Formula & Symmetry & Theory & Remark & Energy of mixing from Na6MnCl8 and K6MnCl8 in the Fm-3m structure [meV/atom] \\
\hline
tetragonal MnNa$_{4}$K$_{2}$Cl$_{8}$ & No. 139 & hybrid DFT (HSE06) & doubtful: it includes the strain energy of another functional's geometry & 36.95 \\